{"compound": "MgMnAu3Sn", "space_group": "R3m", "method": "SevenNet-0 (machine-learned potential)", "remark": "not the ground state; doubtful: the cell and its end members may not have kept one structure", "mixing energy relative to MgMn4Sn and MgAu4Sn in the F-43m structure [meV atom⁻¹]": -59.03}